We ran r2SCAN-D4//ωB97X-D3(BJ) on the protolytic elimination of HF from SiF₃NH₂ + NH₃ to form SiF₂(NH₂)₂ in the gas phase (remark: the same calculation in ωB97M-V missed its lab check on activation energies; the saddle lies below the separated products) and found that its enthalpy of the singlet transition state relative to the separated reactants at 298 K is 73.7 kJ mol⁻¹.